Computed values

compound	system	method	remark	result
pristine molybdenum (110) substrate	N atom (bonded to 2 H and N, and to Mo of the surface; one of 2 alike) of intact adsorbed N2H4, θ = 0.89 nm⁻²	r²SCAN ΔSCF on r²SCAN+rVV10 geometries	not checked against measurements	N 1s binding energy shift with respect to N bound to 2 H and another N in gaseous N2H4 (adsorbate-free surface's work function added) -0.15 eV; nitrogen 1s binding energy shift excluding final-state relaxation (measured from N with 2 H and one N as bonded neighbours in N2H4 vapour, aligned to the vacuum level by adding the adsorbate-free work function) 3.52 eV; final-state relaxation component of the N 1s chemical shift referenced to N bonded to 2 H and N in the free N2H4 molecule after adding the work function of the surface without the adsorbate -3.67 eV
a bilayer of α-In2Se3-type Ga2S3 (fourfold side down) on α-In2Se3-type Ga2S3 (fourfold side up) sliding from AcBbA BcCaB to AcBbA CaAbC stacking	sites lettered from the bottom, anions in capitals	rev-vdW-DF2	the same calculation in r2SCAN+rVV10 missed its lab check; sensitive to the choice of valence shells	width of a shear domain wall in the Frenkel–Kontorova model 4.06 nm
Ge/Ti co-doped tetragonal ZrO2 (P42/nmc) with 3.12% Ge and 3.12% Ti on the cation sites	unstressed, disorder represented by a single Zr30GeTiO64 quasirandom cell	r²SCAN+rVV10	-	O effective coordination number 3.1; average bond length of O 2.116 Å
gas-phase dissociation Pt(MeCp)Me3 → Pt(MeCp)Me2 + CH3	-	ωB97M-V//ωB97X-D3(BJ)	not checked against measurements	bond strength (BDE, 0 K) 2.22 eV